Calculated properties

RPBE//rev-vdW-DF2 gives the reaction Cu(P(CH3)3)(acac)(g) + 9/2 [AlH(CH3)2]2(g) → CuAl2(s) + AlH2(acac)(g) + 6 Al(CH3)3(g) + P(CH3)3(g) + 7/2 H2(g) (acac: acetylacetonate) (remark: this method missed its lab check, putting depositions too far uphill) an electronic energy change of the reaction, ΔE of 0.74 eV, a free energy of reaction, ΔG_r, at 200 °C and a partial pressure of 1 bar for each gas of -3.74 eV, a free energy of reaction, ΔG_r, at 300 °C and a partial pressure of 1 bar for each gas of -4.59 eV and a free energy of reaction, ΔG_r, at 400 °C and a partial pressure of 1 bar for each gas of -5.43 eV.

B2GP-PLYP-D3(BJ)//ωB97X-D3(BJ) predicts that the gas-phase ion-pair formation e⁻ + SiMe(OH)3 → SiMe(OH)2⁺ + OH⁻ + e⁻ (remark: not checked against measurements) has a reaction threshold energy from thermochemistry at 0 K of 10.30 eV.

harmonic transition-state theory on r2SCAN+rVV10//rev-vdW-DF2 gives the reaction Mo(CH2CHCH2)(Cp)* → Mo(Cp)* + CH2CHCH2* on Mo(111) (remark: the same calculation in rev-vdW-DF2 missed its lab check on barriers; the barrier may be too low, as DFT didn't follow the whole path) a log10 of the forward rate coefficient in s⁻¹ at 200 °C of 10.8, a log10 of the forward rate coefficient in s⁻¹ at 300 °C of 11.1, a log10 of the forward rate coefficient in s⁻¹ at 400 °C of 11.4 and a log10 of the reverse rate coefficient in s⁻¹ per surface site at 300 °C, for unit coverages of the reacting species of 5.6.

HISS predicts that the O₂ interstitial in amorphous Ga-Zn oxide with a cation ratio of Ga:Zn = 1:2 (at a site beside a void where it rests at charge 0 as a triplet O2 molecule, with O bonded to no metal, and O bonded to no metal, Fermi level at the conduction band minimum, against O2 gas) (remark: a learned potential made the glass; not checked against measurements, and a related check on crystals missed; without dispersion; one site in one model; includes a lasting rearrangement of the glass) has an E_form, charge state -1 of 0.10 eV.

HSE06 ΔSCF on r2SCAN geometries predicts that an O atom (neighbours In at 2.12 Å (which has 4 O), In at 2.15 Å (5 O), Zn at 2.15 Å (4 O); 2.22 Å from the defect) at an O vacancy (charge +2; the missing O was bonded to 1 In, 1 Ga and 1 Zn; nearest metals In at 1.8 Å, Zn at 2.1 Å, Ga at 2.5 Å, Zn at 2.8 Å and Zn at 3.1 Å) in a-InGaZnO₄ at a low density of 5.24 g/cm³ (remark: not checked against measurements; a learned potential made the glass; includes a lasting rearrangement of the glass; without the cell's charged background, about 0.2 eV higher per unit of positive charge) has an oxygen 1s core-level binding energy minus its mean value in the film without defects of 0.30 eV.

scalar-relativistic CCSD(T) predicts that an isolated pair of neutral S and Ar atoms (lowest electronic state found, relative to the separate atoms) (remark: not checked against measurements) has a V(r = 0.3 Å) of 2560.1 eV, a V(r = 0.35 Å) of 1821.1 eV, a V(r = 0.4 Å) of 1290.6 eV, a V(r = 0.45 Å) of 939.7 eV, a V(r = 0.5 Å) of 704.7 eV and a V(r = 0.6 Å) of 428.4 eV.

r2SCAN+rVV10 predicts that one Mn atom on substrate-free monolayer 1H-WSe₂ with one vacant W site (remark: not checked against measurements; leaving the opening costs more) has a permeation barrier across the sheet, referenced to the lowest-energy site of 0.15 eV.

optB88-vdW//rev-vdW-DF2 predicts that Ir₄Si₅ (No. 11) has a formation enthalpy of -0.6 eV atom⁻¹.